Computed values

clean (0001) surface of ruthenium, tricarbonyl(2,3-dimethylbutadiene)ruthenium adsorbed on a full inhibitor layer of butylphosphonic acid (bound by BuPO3H2 → PC4H10O3* + ½ H2; 5.7 per nm²), 1.57 nm² surface unit cell by r2SCAN+rVV10 (remark: not checked against measurements; the reference layer relaxed to a lower form) -> adsorption energy for molecular (undissociated) adsorption, negative if favorable -0.49 eV
Ga2O3 in the amorphous phase, H atom (neighbours Ga at 1.54 Å (which has 4 O); nearest O at 2.45 and 2.71 Å) at an O vacancy holding one H (charge -1; as H on metal; the missing O was bonded to 3 Ga; nearest metals Ga at 1.7 Å, Ga at 1.9 Å, Ga at 2.3 Å, Ga at 3.4 Å and Ga at 3.6 Å) by LAK on r2SCAN geometries (remark: such values missed their lab check, which had only other elements; a learned potential made the glass; metals trap two of the electrons, and in HSE06 such forms are almost never as stable as charge +1) -> ²H quadrupole coupling C_Q (eQV_zz/h) 0.078 MHz, ηQ 0.13
gaseous ICl2, name: iodine dichloride by r2SCAN-D4//ωB97X-D3(BJ) (remark: not checked against measurements) -> vertical IP 9.87 eV, adiabatic IP 9.18 eV, EA (vertical) 3.38 eV, adiabatic electron affinity (EA_a) 4.29 eV, anion vertical detachment energy 4.22 eV
the aqueous cleavage of the Hf-O bond of Hf(OH)3-OHf(OH)3 (a cluster model of HfO2) by water (helped by NH3), 3 further explicit waters, etchant at 1 mol/L, hydrolysis by ωB97M-V/SMD//B3LYP-D4 (remark: this method missed its lab check; the metal has fewer neighbors than in many solids, so may react far more easily than its film; the metal may hold too few waters; ωB97M-V's barriers on metals are below measured ones; forms with a further bridge, which can be much lower, were left out) -> gas-phase electronic contribution to ΔG‡ at 25 °C 62.0 kJ mol⁻¹, continuum solvation correction ΔΔG_solv to the free-energy barrier at 25 °C -3.4 kJ mol⁻¹, ΔZPE‡ at 25 °C -1.1 kJ mol⁻¹, thermal correction to ΔH‡ at 25 °C (ZPE not included) -1.7 kJ mol⁻¹, −TΔS‡ at 25 °C 2.9 kJ mol⁻¹
aqueous cleavage of the Si-O bond of SiH-O at a corner of the cage Si4O6, whose other corners bear H (a cluster model of hydrogen silsesquioxane) by water, 3 additional explicit water molecules, pure water, associative mechanism by B3LYP-D4/C-PCM (remark: this method missed its lab check) -> Gibbs free energy at 25 °C of the upper point relative to the lower point (points taken from the ωB97M-V barrier) 45.4 kJ mol⁻¹
clean (110) surface of molybdenum, reaction Mo(PhEt)2 → C16H19Mo* + H* (by C-H scission; Mo(PhEt)2 = bis(ethylbenzene)molybdenum) at a full inhibitor layer of butanal (bound by butanal → C4H7O* + ½ H2; 5.9 per nm²), 1.54 nm² surface unit cell by r2SCAN+rVV10 (remark: an unconfirmed saddle) -> C–H distance between the reacting atoms in the transition state 1.83 Å, H–Mo distance between the reacting atoms in the transition state 2.14 Å, C–Mo distance between the reacting atoms in the transition state 2.49 Å
amorphous SiO2 with 4.1 Si-CH3 per nm², C atom (in C2H4O2; bonded to 3 H and C) of reacted acetic acid (turned into C3H7O2 (with CH3 from the slab, on Si)), coverage 0.69 per nm² by r2SCAN+rVV10 (remark: one small patch, and a learned potential made the glass; other products may be lower) -> internuclear distance of the carbon-hydrogen bond 1.09 Å, length of the C–C bond 1.51 Å, z coordinate relative to the highest non-hydrogen atom of the slab without adsorbate 0.7 Å
reaction [Hf(OH)4(H2O)2] + C5H8O2 ⇌ [Hf(C5H7O2)(OH)3(H2O)] + 2 H2O in aqueous solution, ligand, in any protonation state: acetylacetonate by PBE0-D3(BJ)/SMD//B3LYP-D4 with no outer waters (remark: not checked against measurements, and ωB97M-V/SMD's mean absolute error on binding constants is 8.1 log units) -> logarithmic equilibrium constant log K at 25 °C 9.7
InGaZnO4 in P2/m, N migration by the interstitial mechanism, with its cations ordered, path: the lowest for long-range travel along one line, charge -1 by r²SCAN (remark: a rival form or path lies close; not checked against measurements) -> ΔP_min, lowest principal value of the transition-state elastic dipole tensor less the orientational average of the ground-state one (P > 0 for expansion) -4.6 eV, middle eigenvalue of ΔP = P_saddle − ⟨P_ground state⟩, with ⟨ ⟩ the average over orientations (positive for lattice expansion) -3.6 eV, largest eigenvalue of ΔPij = Pij(saddle) − ⟨Pij(ground state)⟩ averaged over orientations (positive for lattice expansion) 5.5 eV
formation of [BF3(H2O)] and H2O from [BF2(OH)(H2O)] and HF in aqueous solution by ωB97M-V/SMD//B3LYP-D4 with no outer waters (remark: not checked against measurements, and ωB97M-V/SMD's mean absolute error on binding constants is 8.1 log units) -> logarithmic equilibrium constant log K at 25 °C 5.3, standard Gibbs free energy change for the reaction at 25 °C -30.4 kJ mol⁻¹
monoclinic HfO2 in P21/c, monoclinic, C interstitial (C_i) by HSE (remark: a lower state may be missing; a charge may not be stable; the host's gap may be too narrow; this method missed its lab check) -> (2+/+) CTL above the VBM 3.56 eV, (2+/+) CTL below the CBM 2.12 eV, (+/0) CTL above the VBM 3.68 eV, (+/0) CTL below the CBM 2.00 eV
α-Al2O3 in R-3c, As on Al's site, charge -2, As relaxed off the site, no free-carrier scattering, averaged over directions by r2SCAN + T-matrix and Boltzmann transport (remark: this method missed its lab check on dopants that give free carriers; the defect's scattering is probably a little low) -> defect concentration at which κ_latt(300 K) is 10% below its defect-free value 1.5e+19 cm⁻³, defect concentration at which κ_latt(300 K) is 50% below its defect-free value 2.4e+20 cm⁻³
decomposition of surface-bound HCHO to surface-bound CH2 and oxygen adatom on W(110) by optB88-vdW//rev-vdW-DF2 (remark: not checked against measurements) -> reaction energy for separately adsorbed reactants and products -1.68 eV
bare (10-10) face of AlN, surface N atom (bonded to 2 Al, and to S of the adsorbate; 0.4 Å above the adsorbate-free surface's top heavy atom) beside reacted SF6 (split into F3S (on N) and 3 × F (on Al)), adsorbed at an areal density of 1.08/nm² by r2SCAN ΔSCF on r2SCAN+rVV10 geometries (remark: its lab check passed, but had no case like this; other products may be lower; less sure, as electrons probably drifted into a level that the hole pulls down) -> N 1s BE (vs. E_vac of the adsorbate-free surface, one-point calibration to experiment) 405.25 eV, N 1s core-level shift with respect to the substrate line 4.14 eV, final-state contribution to the N 1s core-level shift relative to the substrate peak 0.51 eV
NO adsorbed on Si-terminated tetragonal MoSi2(112), 1.24 nm² surface supercell by rev-vdW-DF2 (remark: the surface itself rearranges; at best metastable in rev-vdW-DF2; lies above a mixture of thinner and denser layers in rev-vdW-DF2) -> Φ(θ = 8.1 nm⁻²) 6.22 eV, adsorbate Bader charge, averaged over the adlayer, at 8.1 adsorbates/nm² -2.15 e
NiAs-type NiBi, monocrystalline with (11-20) top facet, current flow along [0001], zero surface specularity by r2SCAN + a Boltzmann size-effect model (remark: not checked against measurements; its bulk resistivity comes from a calculation that missed its lab check) -> ρ_film (5 nm, 295 K) 26.8 μΩ cm, ρ_film (10 nm, 295 K) 19.5 μΩ cm, ρ_film (20 nm, 295 K) 15.6 μΩ cm
added Ba atom in a-Al2O3, charge state q = +2, lowest-energy site per supercell, averaged over supercells by r²SCAN (remark: this method missed its lab check; a learned potential made the glass) -> NN distance around Ba 2.56 Å
Co segregant at the Ti-terminated Cu(111)/TiN(111) coincidence interface, Cu-site substitutional solute 1.1 Å off the interface plane, 1 solute per 0.66 nm², 4:3 surface-cell ratio, 30° in-plane rotation, TiN under -2.4% and -2.4% strain by r²SCAN (remark: not checked against measurements; an idealized interface, with no sites tried inside the TiN) -> segregation energy relative to a substitutional site in bulk Cu (negative = favorable segregation) -0.20 eV
CH2CNC/RuAl(100) (Al-terminated) by optB88-vdW//rev-vdW-DF2 (remark: the same calculation in rev-vdW-DF2 missed its lab check) -> E_f [CH4(g)/NH3(g)/H2(g) reference] 5.07 eV
clean (111) surface of copper, tetrakis(dimethylamido)zirconium adsorbed on a full inhibitor layer of acetylacetone (enol) (bound by Hacac → C5H7O2* + ½ H2; 2.7 per nm²), 1.48 nm² surface unit cell by transition-state theory on r2SCAN+rVV10 (remark: not checked against measurements; with estimated vibrations) -> 150 °C rate constant for desorption as the intact molecule, as log10(k/s⁻¹) 11.9
SiC in F-43m, cubic, Se substituting for Si at an extrinsic stacking fault (ESF) on (111), q = 0 by r²SCAN (remark: the charge may not stay on the guest) -> Q_Bader(Se), site nearest the fault plane 0.68 e, distance between selenium and its closest atom, for Se on the site nearest the fault plane 1.986 Å, Bader charge of Se far from the fault 0.77 e, distance between Se and its closest neighboring atom, far from the fault 1.942 Å, relaxation volume far from the fault 2.3 Å3
gas-phase dipolar dissociation e⁻ + RuI(CO)2 → RuI(CO)⁻ + CO⁺ + e⁻ by CCSD(T)//ωB97X-D3(BJ) (remark: not checked against measurements) -> reaction threshold energy from thermochemistry at 0 K 13.42 eV
amorphous phase of In-Ga-Zn-O with 3:1:2 cation stoichiometry, In atom (neighbours O at 2.08, 2.14, 2.16, 2.18 and 2.25 Å; nearest metal In at 3.27 Å; 4.51 Å from the defect) at an O vacancy (charge +1; the missing O was bonded to 2 In and 1 Ga; nearest metals In at 1.9 Å, In at 2.1 Å, Ga at 2.3 Å, In at 3.3 Å and In at 3.7 Å) by HSE06 on r2SCAN geometries (remark: not checked against measurements; a learned potential made the glass; it may ionize in a larger cell; this method's Ga and In couplings were 30 to 70% too small in two measured radicals; the isotropic part lacks core polarization; this form is never the stable one in HSE06) -> isotropic ¹¹⁵In HFCC 118 MHz, principal value of A(¹¹⁵In) with the smallest magnitude 115 MHz, ¹¹⁵In hyperfine coupling tensor principal component (intermediate in magnitude) 116 MHz, ¹¹⁵In HFCC (largest-magnitude principal component) 124 MHz
amorphous SiOₓ with x = 1.75 (modelled as Si40O70), one H2O molecule by transition-state theory on rev-vdW-DF2 on r2SCAN+rVV10 geometries (remark: not checked against measurements; the glass is a bond-switching model; uncertain by an order of magnitude or more; a real film may be far more permeable) -> log₁₀[P/(mol m⁻¹ s⁻¹ Pa⁻¹)] for the dilute gas at 200 °C, 5-cell median -21.0, log₁₀[P/(mol m⁻¹ s⁻¹ Pa⁻¹)] for the dilute gas at 400 °C, 5-cell median -19.3, log₁₀[P/(mol m⁻¹ s⁻¹ Pa⁻¹)] for the dilute gas at 900 °C, 5-cell median -17.4